Relaxed structures from a DFT study of these cases:
- MoO2Cl2 adsorbed on a full inhibitor layer of butylphosphonic acid (bound by BuPO3H2 → PC4H10O3* + ½ H2; 5.4 per nm²) on bare Co(0001)
- the reaction [C4H9O3P]H* + MoO2Cl2 → [C4H9O3P]MoOCl2(OH)* at a full inhibitor layer of butylphosphonic acid (bound by BuPO3H2 → PC4H10O3* + ½ H2; 5.4 per nm²) on bare Co(0001)
- the reaction MoO2Cl2 → MoOCl2* + O* at a full inhibitor layer of butylphosphonic acid (bound by BuPO3H2 → PC4H10O3* + ½ H2; 5.4 per nm²) on bare Co(0001)
- the reaction MoO2Cl2 → MoO2Cl* + Cl* at a full inhibitor layer of butylphosphonic acid (bound by BuPO3H2 → PC4H10O3* + ½ H2; 5.4 per nm²) on bare Co(0001)
- MoO2Cl2 adsorbed on a full inhibitor layer of butylphosphonic acid (bound by BuPO3H2 → PC4H10O3* + ½ H2; 5.4 per nm²), less one molecule per cell, on bare Co(0001)
- the reaction MoO2Cl2 → MoOCl2* + O* at a full inhibitor layer of butylphosphonic acid (bound by BuPO3H2 → PC4H10O3* + ½ H2; 5.4 per nm²), less one molecule per cell, on bare Co(0001)
- the reaction [C4H9O3P]H* + MoO2Cl2 → [C4H9O3P]MoOCl2(OH)* at a full inhibitor layer of butylphosphonic acid (bound by BuPO3H2 → PC4H10O3* + ½ H2; 5.4 per nm²), less one molecule per cell, on bare Co(0001)

They can include metastable forms and reference structures, such as a clean host or a free molecule. Learned potentials proposed many of the starting structures, and made any amorphous part.

A slab (C28Cl2Co112H70MoO23P7, net moment 203.2 μB), relaxed in r2SCAN+rVV10 with the first 56 atoms held:
243
Lattice="13.0347 0 0 -6.5174 11.2884 0 0 0 30" pbc="T T F"
Co 3.724 0.537 6
Co 10.242 0.537 6
Co -0.466 1.344 6
Co 6.052 1.344 6
Co 1.862 2.15 6
Co 8.38 2.15 6
Co 4.19 2.957 6
Co 10.707 2.957 6
Co 0 3.763 6
Co 6.517 3.763 6
Co 2.328 4.569 6
Co 8.845 4.569 6
Co -1.862 5.375 6
Co 4.655 5.375 6
Co 0.465 6.182 6
Co 6.983 6.182 6
Co -3.724 6.988 6
Co 2.793 6.988 6
Co -1.397 7.794 6
Co 5.121 7.794 6
Co 0.931 8.601 6
Co 7.448 8.601 6
Co -3.259 9.407 6
Co 3.259 9.407 6
Co -0.931 10.213 6
Co 5.586 10.213 6
Co -5.121 11.02 6
Co 1.397 11.02 6
Co 5.121 0.269 8.001
Co 11.638 0.269 8.001
Co 0.931 1.075 8.001
Co 7.448 1.075 8.001
Co 3.259 1.881 8.001
Co 9.776 1.881 8.001
Co -0.931 2.688 8.001
Co 5.586 2.688 8.001
Co 1.397 3.494 8.001
Co 7.914 3.494 8.001
Co 3.724 4.3 8.001
Co 10.242 4.3 8.001
Co -0.465 5.107 8.001
Co 6.052 5.107 8.001
Co 1.862 5.913 8.001
Co 8.38 5.913 8.001
Co -2.328 6.719 8.001
Co 4.19 6.719 8.001
Co 0 7.526 8.001
Co 6.517 7.526 8.001
Co -4.19 8.332 8.001
Co 2.328 8.332 8.001
Co -1.862 9.138 8.001
Co 4.655 9.138 8.001
Co 0.466 9.945 8.001
Co 6.983 9.945 8.001
Co -3.724 10.751 8.001
Co 2.793 10.751 8.001
Co 10.261 0.547 10.025
Co 6.06 1.339 10.045
Co -0.456 1.374 10.033
Co 1.876 2.179 10.049
Co 8.388 2.178 10.044
Co 4.197 2.981 10.038
Co 7.004 6.177 10.038
Co 2.806 6.993 10.017
Co -1.385 7.816 10.045
Co 5.131 7.823 10.024
Co 3.277 9.413 10.046
Co 3.733 0.53 10.09
Co 10.732 2.972 10.054
Co 0.018 3.785 10.136
Co 6.546 3.78 10.059
Co 2.338 4.571 10.064
Co 8.859 4.572 10.092
Co -1.83 5.374 10.068
Co 4.676 5.359 10.062
Co 0.444 6.188 10.112
Co -3.724 7.003 10.055
Co 0.925 8.614 10.079
Co 7.482 8.634 10.054
Co -3.251 9.43 10.09
Co -0.914 10.238 10.068
Co 5.61 10.205 10.08
Co -5.106 11.02 10.088
Co 1.408 11.017 10.052
Co 11.676 0.27 11.913
Co 0.955 1.099 11.915
Co 3.277 1.901 11.932
Co 9.78 1.884 11.929
Co 5.597 2.698 11.906
Co 1.898 5.94 11.935
Co -2.297 6.723 11.908
Co 4.23 6.722 11.889
Co 6.545 7.528 11.872
Co 2.329 8.33 11.948
Co 7.5 1.089 11.96
Co 7.884 3.469 12.043
Co 3.724 4.307 12.046
Co 10.27 4.331 12.007
Co 6.091 5.156 12.023
Co 8.438 5.902 12.032
Co -4.196 8.318 12.02
Co 4.609 9.113 12.048
Co -1.844 9.172 11.967
Co 0.48 9.997 12.01
Co 2.839 10.788 11.953
Co 5.142 0.333 12.065
Co -0.975 2.667 12.054
Co 1.386 3.489 12.084
Co 0.018 7.578 12.119
Co 6.966 9.958 12.083
Co -3.719 10.758 12.106
Co -0.457 5.11 12.177
O 8.766 0.589 13.602
O 1.508 7.141 13.557
O 9.519 5.232 13.726
O -1.442 8.493 13.795
O -4.059 8.078 13.912
O 4.994 0.832 13.989
O 1.412 2.821 13.963
O 5.953 5.575 14.009
O -1.042 2.234 14.066
O 7.958 3.327 14.079
O 3.762 4.31 14.078
O 4.48 8.862 14.101
H -0.711 9.069 14.127
O 6.721 10.038 14.068
O 0.584 10.079 14.053
O -0.327 5.571 14.172
O -3.591 10.685 14.235
H 6.249 6.95 14.637
H 10.845 2.912 14.745
H 6.676 3.264 14.744
H 2.53 4.81 14.726
P 0.873 6.313 14.733
P 1.627 10.972 14.704
H 0.602 0.054 14.764
P 0.291 2.275 14.844
P 9.008 4.218 14.774
P 5.029 4.676 14.847
H 3.35 9.578 14.792
P 5.79 9.123 14.87
P 4.079 0.141 14.984
O 5.774 3.365 15.24
O 6.472 7.762 15.191
Mo -3.051 8.7 15.161
O 1.923 5.345 15.34
O 0.679 0.862 15.366
O 10.163 3.362 15.356
O 2.733 10.121 15.393
H 6.684 1.239 15.692
H 2.985 2.091 15.766
O -1.818 10.221 15.763
C 7.574 0.715 16.043
H 1.662 8.027 16.046
H -0.078 8.154 15.965
H -0.474 4.09 16.134
H 8.306 6.051 16.127
H 4.001 6.381 16.114
C 0.734 7.448 16.116
C 3.62 1.338 16.24
H 8.363 1.467 16.17
H 7.225 4.675 16.223
C 8.271 4.965 16.235
H 4.874 10.817 16.2
Cl -2.259 6.861 16.291
C 0.078 3.179 16.379
C 4.69 5.57 16.367
C 5.475 9.934 16.433
H 4.567 1.842 16.452
H 5.64 6.047 16.627
H 1.071 3.494 16.71
H 6.445 10.295 16.775
Cl -4.443 8.978 17.021
H 11.406 2.086 17.136
H 3.864 8.697 17.2
H 0.026 10.505 17.2
H 2.048 0.32 17.297
H 3.196 4.36 17.349
C 0.795 11.266 17.355
C 3.024 0.751 17.517
C -0.632 2.387 17.478
H -0.13 6.009 17.497
C 0.645 6.78 17.49
C 4.824 9.105 17.533
C 8.854 4.531 17.579
C 4.185 4.775 17.563
H 9.912 4.786 17.63
H -0.08 1.466 17.686
H 8.789 3.441 17.678
H 4.852 3.926 17.747
H 1.587 6.267 17.702
H 1.704 10.744 17.67
H 5.471 8.256 17.776
H -2.866 11.21 17.855
H 6.002 1.507 18.111
H 2.261 2.594 18.33
H -0.615 8.277 18.363
C 6.864 0.927 18.461
H -1.285 4.139 18.545
H 3.98 10.82 18.511
H 8.141 6.286 18.579
H 3.482 6.52 18.603
C 0.343 7.794 18.584
H 1.098 8.588 18.557
H 7.659 1.657 18.659
C 2.882 1.752 18.652
H 7.046 4.913 18.671
C 8.103 5.2 18.723
C -0.769 3.197 18.763
C 4.123 5.655 18.808
C 4.611 9.963 18.776
H 3.861 2.174 18.9
H 5.12 6.068 19
H 0.228 3.474 19.125
H 5.578 10.383 19.079
H 10.507 2.174 19.505
H -0.829 10.77 19.563
C 6.502 0.19 19.742
H 1.287 0.692 19.663
H 3.019 8.79 19.674
C 11.513 2.435 19.845
C 2.27 1.114 19.89
H 2.619 4.523 19.888
C 3.995 9.204 19.942
C 3.623 4.926 20.045
H -0.465 6.381 20.012
C 0.3 7.161 19.967
H 12.027 1.505 20.098
C 8.667 4.833 20.087
H 0.838 10.91 20.121
H 9.718 5.121 20.163
H 1.258 6.699 20.219
H 4.632 8.371 20.249
H 2.897 0.298 20.259
H 8.607 3.756 20.263
H 4.277 4.089 20.302
H 6.182 0.878 20.527
H 2.146 1.837 20.699
H 0.071 7.899 20.739
H -1.621 3.024 20.758
H 3.853 9.853 20.808
H 8.125 5.333 20.893
H 3.583 5.595 20.907
